Relaxed structures from a DFT study of interstitial H at the (011) twin boundary in monoclinic HfO2

They can include metastable forms and reference structures, such as a clean host or a free molecule. Learned potentials proposed many of the starting structures, and made any amorphous part.

A periodic cell (HHf108O216, charge +1), relaxed in r2SCAN:
325
Lattice="9.3556 -7.3571 0 5.9847 7.3571 0 -0.0218 0.1695 32.8333" pbc="T T T"
O 9.618 -6.748 0.232
O 5.376 0.609 0.232
O 10.489 0.609 0.231
O 5.925 -1.969 1.12
O 11.038 -1.969 1.12
O 6.796 5.388 1.12
O 3.005 0.936 1.436
O 8.119 0.936 1.436
O 13.232 0.936 1.435
Hf 8.993 -5.015 1.476
O 8.303 -2.907 1.458
Hf 4.751 2.342 1.477
Hf 9.865 2.342 1.476
O 4.061 4.451 1.459
O 9.175 4.451 1.458
Hf 4.3 -0.88 1.66
Hf 9.414 -0.88 1.66
Hf 14.527 -0.88 1.66
O 10.723 -4.436 2.322
O 6.481 2.921 2.321
O 11.595 2.921 2.321
O 9.527 -6.743 2.698
O 5.285 0.614 2.698
O 10.399 0.614 2.698
Hf 6.755 -2.799 2.968
Hf 11.868 -2.799 2.968
Hf 7.626 4.558 2.968
O 2.681 -0.873 3.207
O 7.795 -0.873 3.207
O 12.908 -0.873 3.207
O 7.893 -4.655 3.372
Hf 2.038 1.159 3.354
Hf 7.152 1.159 3.354
Hf 12.265 1.16 3.354
O 3.65 2.702 3.372
O 8.764 2.702 3.372
O 4.979 -1.915 3.478
O 10.093 -1.914 3.478
O 5.851 5.443 3.478
O 10.32 -5.433 4.922
O 6.078 1.924 4.922
O 11.192 1.924 4.921
O 7.388 -2.739 5.001
O 12.501 -2.739 5.001
O 8.259 4.619 5.002
Hf 3.877 -1.246 5.059
Hf 8.99 -1.246 5.059
Hf 14.103 -1.246 5.059
O 3.211 0.791 5.156
O 8.325 0.791 5.156
O 13.438 0.791 5.156
Hf 8.53 -4.609 5.421
Hf 4.288 2.748 5.42
Hf 9.401 2.748 5.42
O 4.558 -3.013 6.042
O 9.672 -3.012 6.041
O 5.619 -0.657 5.971
O 10.732 -0.658 5.971
O 5.43 4.345 6.042
O 6.489 6.7 5.972
Hf 1.639 0.915 6.662
Hf 6.754 0.915 6.661
Hf 11.867 0.915 6.662
O 6.964 -4.502 6.918
Hf 6.327 -2.457 6.921
Hf 11.441 -2.457 6.92
O 2.722 2.855 6.918
O 7.835 2.855 6.918
Hf 7.198 4.9 6.921
O 2.78 -0.967 7.043
O 7.894 -0.967 7.043
O 13.007 -0.968 7.044
O 9.234 -5.56 7.229
O 4.991 1.796 7.228
O 10.104 1.795 7.227
O 5.189 -1.812 8.508
O 10.302 -1.813 8.507
O 6.06 5.545 8.509
O 2.284 0.959 8.696
O 7.397 0.959 8.696
O 12.513 0.96 8.696
Hf 8.094 -4.914 8.792
O 7.46 -2.869 8.812
O 12.574 -2.869 8.813
Hf 3.852 2.442 8.79
Hf 8.967 2.443 8.791
O 8.331 4.489 8.811
Hf 3.425 -0.932 9.056
Hf 8.539 -0.931 9.056
Hf 13.652 -0.931 9.058
O 9.862 -4.36 9.691
O 5.62 2.998 9.689
O 10.737 2.997 9.685
O 8.801 -6.715 9.769
O 4.558 0.642 9.769
O 9.672 0.643 9.767
Hf 5.891 -2.766 10.293
Hf 11.002 -2.763 10.291
Hf 6.762 4.591 10.291
O 1.857 -0.802 10.579
O 6.969 -0.805 10.573
O 12.083 -0.803 10.575
Hf 6.306 1.231 10.65
O 7.037 -4.624 10.736
Hf 1.19 1.232 10.652
Hf 11.418 1.234 10.653
O 2.793 2.731 10.733
O 7.908 2.731 10.732
O 4.097 -1.951 10.814
O 9.213 -1.944 10.816
O 4.973 5.413 10.82
O 9.452 -5.449 12.266
O 5.207 1.915 12.259
O 10.325 1.918 12.259
O 6.531 -2.712 12.36
O 11.644 -2.711 12.356
Hf 3.034 -1.167 12.361
Hf 8.137 -1.164 12.36
Hf 13.252 -1.165 12.363
O 7.4 4.641 12.357
O 2.39 0.866 12.53
O 7.501 0.864 12.516
O 12.618 0.867 12.518
Hf 3.431 2.779 12.744
Hf 7.668 -4.576 12.757
Hf 8.541 2.779 12.751
O 4.901 -0.613 13.007
O 10.009 -0.609 13.015
O 5.758 6.737 13.034
O 8.798 -2.922 13.438
O 4.55 4.431 13.443
O 9.669 4.437 13.438
Hf 0.759 0.862 14.053
Hf 5.872 0.874 14.055
Hf 11.002 0.881 14.059
Hf 5.446 -2.356 14.216
Hf 10.551 -2.333 14.199
Hf 6.317 4.979 14.206
O 6.13 -4.471 14.277
O 11.238 -4.458 14.276
O 2.032 -0.949 14.279
O 7.161 -0.934 14.288
O 12.282 -0.927 14.286
O 7 2.875 14.27
O 8.504 -5.414 14.633
O 4.26 1.965 14.63
O 9.379 1.957 14.621
O 4.758 -0.674 15.474
O 9.891 -0.645 15.485
O 5.655 6.649 15.523
O 6.524 -2.697 16.046
O 11.609 -2.669 16.023
Hf 3.087 2.798 16.003
O 7.379 4.627 16.045
Hf 7.378 -4.613 16.068
Hf 2.891 -1.12 16.083
Hf 8.037 -1.083 16.098
Hf 13.128 -1.076 16.113
Hf 8.27 2.738 16.061
O 1.942 0.938 16.178
O 7.046 0.925 16.178
O 12.148 0.928 16.172
O 3.884 -2.962 16.359
O 9 -2.942 16.374
O 4.708 4.353 16.405
O 8.527 -5.439 17.541
O 4.246 1.777 17.517
O 9.384 1.912 17.556
H 3.804 0.913 17.652
Hf 10.452 -2.558 17.83
Hf 5.344 -2.547 17.817
Hf 6.202 4.799 17.825
O 6.136 -4.508 17.948
O 11.31 -4.492 17.947
O 1.789 -1.061 17.882
O 6.925 -1.056 17.907
O 12.016 -1.069 17.902
O 6.995 2.822 17.966
Hf 0.783 0.841 18.064
Hf 6.083 0.841 18.105
Hf 11.026 0.848 18.069
O 4.423 -0.682 18.267
O 9.546 -0.729 18.322
O 14.65 -0.732 18.312
O 8.924 -3.126 19.101
O 4.663 4.222 19.08
O 9.784 4.268 19.072
Hf 7.672 -4.68 19.417
Hf 8.574 2.705 19.428
Hf 3.41 2.72 19.499
O 2.349 0.801 19.59
O 7.485 0.779 19.635
O 12.555 0.783 19.615
Hf 2.949 -1.256 19.73
Hf 13.176 -1.262 19.739
O 6.514 -2.709 19.823
Hf 8.092 -1.293 19.753
O 7.384 4.655 19.82
O 9.32 -5.842 19.921
O 11.631 -2.712 19.858
O 5.094 1.546 19.904
O 10.199 1.546 19.927
O 4.252 -1.592 21.245
O 9.373 -1.597 21.272
O 5.121 5.756 21.253
O 7.004 -4.673 21.423
O 2.752 2.68 21.446
O 7.868 2.69 21.422
Hf 1.169 1.224 21.533
Hf 6.293 1.235 21.527
Hf 11.417 1.232 21.529
O 1.864 -0.78 21.602
O 6.981 -0.785 21.614
O 12.093 -0.782 21.622
Hf 5.86 -2.74 21.839
Hf 6.73 4.612 21.838
Hf 10.97 -2.739 21.868
O 9.732 -4.294 22.244
O 5.484 3.068 22.238
O 10.606 3.07 22.241
O 8.898 -6.666 22.642
O 4.656 0.696 22.636
O 9.77 0.697 22.637
Hf 3.427 -0.857 23.082
Hf 13.654 -0.859 23.089
Hf 8.537 -0.848 23.092
O 7.434 -2.811 23.293
O 12.55 -2.815 23.302
O 8.307 4.548 23.287
Hf 8.095 -4.836 23.395
Hf 3.86 2.514 23.406
Hf 8.973 2.52 23.39
O 2.295 1.056 23.49
O 7.408 1.062 23.488
O 12.523 1.061 23.491
O 5.069 -1.952 23.654
O 10.18 -1.954 23.671
O 5.942 5.399 23.654
O 9.348 -5.232 24.933
O 5.109 2.122 24.937
O 10.218 2.123 24.933
O 2.761 -0.894 25.101
O 7.874 -0.89 25.105
O 12.987 -0.892 25.104
Hf 6.311 -2.351 25.219
Hf 11.427 -2.352 25.23
Hf 7.184 5.005 25.219
O 6.98 -4.377 25.295
O 2.74 2.977 25.3
O 7.853 2.98 25.292
Hf 1.626 1.017 25.525
Hf 6.745 1.017 25.526
Hf 11.854 1.019 25.524
O 5.51 -0.527 25.953
O 10.625 -0.527 25.961
O 6.381 6.828 25.952
O 4.679 -2.9 26.353
O 9.795 -2.902 26.363
O 5.55 4.456 26.355
Hf 8.552 -4.451 26.762
Hf 4.312 2.906 26.766
Hf 9.423 2.907 26.761
O 3.197 0.948 26.974
O 13.424 0.95 26.974
O 8.312 0.95 26.974
Hf 3.871 -1.066 27.085
Hf 8.985 -1.067 27.089
Hf 14.099 -1.066 27.086
O 7.411 -2.521 27.163
O 12.527 -2.522 27.166
O 8.283 4.836 27.163
O 10.166 -5.593 27.34
O 5.926 1.766 27.341
O 11.04 1.77 27.34
O 5.111 -1.354 28.665
O 10.225 -1.352 28.668
O 5.983 6.004 28.665
O 7.908 -4.488 28.761
O 3.666 2.868 28.762
O 8.78 2.87 28.761
Hf 2.11 1.423 28.87
Hf 7.225 1.424 28.872
Hf 12.337 1.424 28.87
O 2.738 -0.63 28.969
O 7.852 -0.629 28.97
O 12.965 -0.629 28.97
Hf 6.739 -2.522 29.181
Hf 11.852 -2.522 29.184
Hf 7.611 4.835 29.181
O 5.522 -4.09 29.535
O 10.635 -4.09 29.534
O 6.393 3.267 29.534
O 0.664 0.885 30.315
O 5.778 0.885 30.315
O 10.892 0.885 30.315
Hf 4.263 -0.699 30.531
Hf 9.376 -0.699 30.533
Hf 14.49 -0.699 30.532
O 8.289 -2.677 30.631
O 4.046 4.68 30.631
O 9.16 4.68 30.631
O 3.285 1.202 30.684
O 8.399 1.203 30.685
O 13.513 1.203 30.684
Hf 9.064 -4.643 30.769
Hf 4.822 2.714 30.769
Hf 9.935 2.714 30.769
O 5.893 -1.768 31.042
O 11.007 -1.768 31.044
O 6.765 5.589 31.042
O 10.45 -4.276 32.292
O 6.208 3.082 32.292
O 11.321 3.082 32.293
O 3.128 -0.783 32.421
O 8.24 -0.783 32.421
O 13.354 -0.783 32.421
Hf 2.116 1.215 32.446
Hf 7.23 1.216 32.446
Hf 12.343 1.215 32.446
O 7.831 -4.501 32.509
Hf 7.031 -2.58 32.518
Hf 12.146 -2.58 32.519
O 3.589 2.856 32.509
O 8.703 2.857 32.509
Hf 7.903 4.777 32.519

A periodic cell (HHf108O216, charge +1), relaxed in r2SCAN:
325
Lattice="9.3556 -7.3571 0 5.9847 7.3571 0 -0.0218 0.1695 32.8333" pbc="T T T"
O 9.642 -6.74 0.232
O 5.4 0.618 0.232
O 10.513 0.618 0.232
O 5.951 -1.959 1.119
O 11.064 -1.959 1.12
O 6.822 5.398 1.12
O 3.031 0.947 1.434
O 8.144 0.948 1.435
O 13.258 0.947 1.434
Hf 9.021 -5.004 1.471
O 8.329 -2.896 1.456
Hf 4.778 2.354 1.473
Hf 9.891 2.354 1.473
O 4.087 4.462 1.457
O 9.2 4.462 1.456
Hf 4.327 -0.868 1.658
Hf 9.441 -0.868 1.659
Hf 14.554 -0.868 1.659
O 10.75 -4.425 2.322
O 6.507 2.933 2.323
O 11.621 2.932 2.322
O 9.555 -6.731 2.697
O 5.312 0.626 2.698
O 10.426 0.626 2.698
Hf 6.784 -2.788 2.966
Hf 11.897 -2.788 2.968
Hf 7.655 4.569 2.968
O 2.71 -0.861 3.208
O 7.823 -0.861 3.208
O 12.937 -0.861 3.209
O 7.92 -4.644 3.373
Hf 2.066 1.171 3.354
Hf 7.178 1.171 3.355
Hf 12.292 1.171 3.354
O 3.678 2.714 3.374
O 8.791 2.714 3.374
O 5.009 -1.902 3.478
O 10.122 -1.902 3.479
O 5.88 5.456 3.481
O 10.351 -5.424 4.925
O 6.107 1.934 4.926
O 11.22 1.932 4.925
O 7.419 -2.726 5.002
O 12.532 -2.727 5.005
O 8.289 4.631 5.004
Hf 3.908 -1.235 5.059
Hf 9.021 -1.234 5.06
Hf 14.134 -1.235 5.062
O 3.242 0.802 5.16
O 8.354 0.803 5.16
O 13.468 0.802 5.16
Hf 8.56 -4.596 5.418
Hf 4.317 2.76 5.424
Hf 9.43 2.76 5.422
O 4.591 -3.001 6.042
O 9.704 -3.001 6.043
O 5.649 -0.645 5.975
O 10.761 -0.647 5.98
O 5.462 4.356 6.045
O 6.518 6.713 5.981
Hf 1.675 0.925 6.666
Hf 6.785 0.926 6.667
Hf 11.897 0.925 6.665
O 6.998 -4.491 6.919
Hf 6.359 -2.445 6.921
Hf 11.47 -2.447 6.928
O 2.754 2.867 6.926
O 7.867 2.868 6.924
Hf 7.228 4.912 6.927
O 2.811 -0.956 7.049
O 7.925 -0.957 7.048
O 13.037 -0.96 7.052
O 9.272 -5.542 7.233
O 5.024 1.811 7.237
O 10.138 1.812 7.234
O 5.223 -1.8 8.51
O 10.335 -1.809 8.519
O 6.094 5.551 8.518
O 2.315 0.971 8.706
O 7.434 0.97 8.702
O 12.549 0.973 8.701
Hf 8.133 -4.906 8.787
O 7.495 -2.859 8.816
O 12.605 -2.861 8.83
Hf 3.887 2.451 8.802
Hf 8.998 2.454 8.796
O 8.365 4.499 8.824
Hf 3.455 -0.916 9.061
Hf 8.572 -0.921 9.063
Hf 13.687 -0.923 9.065
O 9.887 -4.35 9.723
O 5.653 3.008 9.708
O 10.77 3.008 9.698
O 8.837 -6.703 9.77
O 4.595 0.652 9.772
O 9.711 0.652 9.769
Hf 11.039 -2.754 10.312
Hf 5.926 -2.747 10.292
Hf 6.8 4.601 10.31
O 1.896 -0.795 10.59
O 7.008 -0.792 10.587
O 12.122 -0.788 10.592
O 7.07 -4.612 10.735
Hf 1.217 1.238 10.672
Hf 6.338 1.242 10.669
Hf 11.446 1.239 10.657
O 7.944 2.733 10.745
O 4.142 -1.931 10.814
O 9.251 -1.926 10.825
O 2.819 2.731 10.756
O 5.011 5.429 10.825
O 9.471 -5.478 12.303
O 5.24 1.909 12.272
O 10.369 1.914 12.27
O 6.578 -2.702 12.364
O 11.695 -2.69 12.374
Hf 3.085 -1.186 12.371
Hf 8.178 -1.165 12.38
Hf 13.298 -1.162 12.377
O 7.451 4.645 12.377
O 2.436 0.851 12.55
O 7.542 0.866 12.547
O 12.684 0.884 12.55
Hf 7.689 -4.547 12.704
Hf 3.468 2.8 12.769
Hf 8.579 2.791 12.766
O 4.95 -0.625 13.044
O 10.056 -0.608 13.033
O 5.831 6.721 13.032
O 8.881 -2.945 13.414
O 4.609 4.431 13.423
O 9.748 4.423 13.412
Hf 0.888 0.783 14.052
Hf 5.92 0.876 14.085
Hf 11.026 0.881 14.071
O 6.234 -4.468 14.287
O 11.25 -4.45 14.289
Hf 5.474 -2.332 14.269
Hf 10.61 -2.296 14.253
O 2.12 -0.967 14.314
O 7.224 -0.959 14.319
O 12.341 -0.921 14.317
O 7.034 2.904 14.289
Hf 6.339 4.989 14.27
O 4.287 1.964 14.623
O 9.425 1.987 14.632
O 8.705 -5.256 14.755
H 9.296 -4.479 14.823
O 4.838 -0.621 15.501
O 9.948 -0.595 15.495
O 5.696 6.782 15.471
O 6.575 -2.688 16.11
O 11.722 -2.687 16.068
Hf 8.085 -1.043 16.15
O 1.96 0.938 16.146
Hf 3.162 2.743 16.061
Hf 8.282 2.753 16.067
O 7.468 4.673 16.083
Hf 7.262 -4.614 16.158
Hf 2.975 -1.059 16.166
Hf 13.208 -1.065 16.158
O 7.07 0.951 16.152
O 12.159 0.959 16.157
O 3.975 -2.923 16.311
O 9.103 -2.911 16.263
O 4.87 4.451 16.273
O 8.519 -5.408 17.539
O 4.297 1.945 17.534
O 9.405 1.937 17.545
Hf 10.478 -2.557 17.817
Hf 6.244 4.804 17.836
O 11.246 -4.522 17.939
Hf 5.353 -2.521 17.857
O 1.765 -1.029 17.907
O 6.885 -1.019 17.905
O 11.994 -1.035 17.896
O 6.119 -4.514 17.971
Hf 0.798 0.872 18.048
O 7.012 2.838 17.954
Hf 11.005 0.845 18.081
Hf 5.928 0.882 18.058
O 4.372 -0.71 18.236
O 9.497 -0.724 18.237
O 14.6 -0.72 18.213
O 8.892 -3.099 19.037
O 4.653 4.259 19.039
O 9.768 4.262 19.067
Hf 7.69 -4.674 19.43
Hf 3.439 2.685 19.41
Hf 8.554 2.688 19.42
O 2.325 0.803 19.607
O 7.446 0.8 19.616
O 12.554 0.796 19.612
Hf 8.065 -1.253 19.727
Hf 13.179 -1.258 19.72
Hf 2.943 -1.249 19.732
O 6.508 -2.694 19.821
O 11.624 -2.702 19.813
O 7.377 4.66 19.819
O 9.308 -5.852 19.91
O 5.069 1.516 19.913
O 10.174 1.499 19.921
O 4.26 -1.585 21.237
O 9.374 -1.593 21.234
O 5.13 5.765 21.231
O 7.006 -4.664 21.419
O 2.765 2.693 21.415
O 7.877 2.695 21.419
Hf 1.195 1.237 21.515
Hf 6.307 1.236 21.516
Hf 11.422 1.232 21.521
O 1.871 -0.778 21.607
O 6.986 -0.78 21.609
O 12.098 -0.784 21.605
Hf 5.863 -2.736 21.838
Hf 10.982 -2.739 21.832
Hf 6.736 4.618 21.837
O 9.733 -4.286 22.212
O 5.494 3.071 22.221
O 10.605 3.071 22.216
O 8.91 -6.659 22.629
O 4.669 0.698 22.634
O 9.784 0.696 22.636
Hf 8.551 -0.852 23.073
Hf 13.665 -0.851 23.071
Hf 3.437 -0.849 23.074
O 7.442 -2.808 23.284
O 12.558 -2.808 23.283
O 8.315 4.551 23.284
Hf 8.111 -4.834 23.382
Hf 3.867 2.523 23.381
Hf 8.981 2.523 23.382
O 2.303 1.067 23.476
O 7.419 1.066 23.477
O 12.532 1.066 23.476
O 5.074 -1.957 23.649
O 10.188 -1.96 23.646
O 5.946 5.402 23.646
O 9.363 -5.223 24.922
O 5.12 2.133 24.923
O 10.234 2.135 24.922
O 2.772 -0.885 25.092
O 7.886 -0.886 25.091
O 12.999 -0.886 25.09
Hf 6.325 -2.346 25.21
Hf 11.438 -2.346 25.208
Hf 7.196 5.012 25.21
O 6.994 -4.373 25.286
O 2.752 2.985 25.286
O 7.865 2.985 25.286
Hf 1.641 1.026 25.513
Hf 6.754 1.025 25.513
Hf 11.867 1.025 25.513
O 5.522 -0.521 25.942
O 10.635 -0.521 25.94
O 6.393 6.837 25.941
O 9.808 -2.894 26.349
O 5.565 4.463 26.348
O 4.694 -2.894 26.35
Hf 8.566 -4.444 26.752
Hf 4.324 2.914 26.751
Hf 9.437 2.913 26.751
O 3.21 0.956 26.965
O 8.323 0.956 26.964
O 13.437 0.956 26.964
Hf 3.886 -1.059 27.076
Hf 9 -1.059 27.076
Hf 14.113 -1.059 27.076
O 7.426 -2.513 27.155
O 12.539 -2.513 27.154
O 8.297 4.844 27.154
O 10.181 -5.584 27.331
O 5.939 1.774 27.331
O 11.052 1.772 27.331
O 5.128 -1.345 28.657
O 10.241 -1.345 28.657
O 5.999 6.011 28.657
O 7.924 -4.48 28.752
O 3.682 2.877 28.752
O 8.795 2.877 28.752
Hf 2.126 1.432 28.861
Hf 7.239 1.432 28.861
Hf 12.352 1.431 28.861
O 2.755 -0.621 28.963
O 7.868 -0.621 28.963
O 12.982 -0.621 28.963
Hf 6.756 -2.514 29.174
Hf 11.87 -2.514 29.173
Hf 7.627 4.843 29.174
O 5.538 -4.082 29.528
O 10.652 -4.082 29.529
O 6.41 3.275 29.529
O 0.68 0.893 30.307
O 5.793 0.893 30.308
O 10.907 0.893 30.308
Hf 4.281 -0.69 30.522
Hf 9.395 -0.69 30.522
Hf 14.508 -0.69 30.522
O 8.306 -2.669 30.624
O 4.064 4.689 30.624
O 9.177 4.689 30.624
O 3.302 1.213 30.679
O 8.415 1.213 30.679
O 13.529 1.212 30.679
Hf 9.082 -4.635 30.762
Hf 4.84 2.723 30.763
Hf 9.953 2.723 30.763
O 5.911 -1.76 31.038
O 11.024 -1.76 31.038
O 6.782 5.597 31.038
O 10.468 -4.268 32.29
O 6.227 3.089 32.29
O 11.341 3.089 32.289
O 3.149 -0.773 32.417
O 8.263 -0.773 32.416
O 13.376 -0.773 32.416
Hf 2.14 1.226 32.444
Hf 7.254 1.226 32.444
Hf 12.367 1.226 32.444
O 7.852 -4.49 32.506
Hf 7.054 -2.568 32.513
Hf 12.168 -2.568 32.514
O 3.61 2.868 32.506
O 8.724 2.868 32.506
Hf 7.925 4.789 32.514
